{"formula": "Ge3SiO8", "sg": "C2/m", "case": "+2% uniaxial strain along [001]", "xc": "r2SCAN", "harmonic mean of the directional hole effective masses [m0]": 1.349, "E(ε) − E(0) [meV/atom]": 2.599, "applied uniaxial stress (σ > 0 for tension) [GPa]": 4.930}
{"formula": "Sc3Al2N5", "sg": "Immm", "case": "+1.5% shear strain between [100] and [001]", "xc": "LDA", "harmonic mean of the directional hole effective masses [m0]": 0.411, "E(ε) − E(0) [meV/atom]": 0.900, "shear stress τ [GPa]": 1.966}